DFT results

Se₇TeZn₈ (No. 216), holes by PBEsol on HSE06 bands + SOC -> phonon cutoff energy 30 meV
zincblende magnesium selenide, holes by PBEsol on HSE06 bands + SOC -> phonon cutoff energy 43 meV
GeSbZr (No. 129) by PBEsol + SOC -> phonon cutoff energy 29 meV
Mo₂V₂W (No. 166) by r²SCAN -> phonon cutoff energy 38 meV
AlFe₃Si₂ (No. 123) by r²SCAN -> phonon cutoff energy 55 meV
Nb₄O₆Sr (No. 123) by r²SCAN -> phonon cutoff energy 93 meV
N₅Zr₄ (No. 12) by r²SCAN -> phonon cutoff energy 89 meV
C14 Laves phase Ru₂Zr by r²SCAN -> phonon cutoff energy 36 meV
InLaPt (No. 189) by r²SCAN -> phonon cutoff energy 20 meV
GaPdTb (No. 62) by r²SCAN -> phonon cutoff energy 25 meV
Hf₅MnZn₄ (No. 123) by r²SCAN -> phonon cutoff energy 32 meV
HfN₃Zr₂ (No. 164) by PBEsol + SOC -> phonon cutoff energy 66 meV
C₄Ta₃Ti (No. 221) by PBEsol + SOC -> phonon cutoff energy 90 meV
CInTi₂ MAX phase by r²SCAN -> phonon cutoff energy 81 meV
AuPdSi₂Y (No. 119) by r²SCAN -> phonon cutoff energy 58 meV
SScTe (No. 63) by r²SCAN -> phonon cutoff energy 38 meV
BaIn₄ (No. 139) by r²SCAN -> phonon cutoff energy 21 meV
rutile-type iridium oxide by PBEsol + SOC -> phonon cutoff energy 95 meV
MgO (Fm-3m), electrons by PBEsol on HSE06 bands -> phonon cutoff energy 90 meV
TiGe (Cmcm) by r²SCAN -> phonon cutoff energy 38 meV
Ca₂CuIr₂ (No. 71) by PBEsol + SOC -> phonon cutoff energy 31 meV
ErBe13 (Fm-3c) by r²SCAN -> phonon cutoff energy 90 meV
CaRuAsF (P4/nmm) by r²SCAN -> phonon cutoff energy 40 meV
Nb8Ge (Fmmm) by r²SCAN -> phonon cutoff energy 29 meV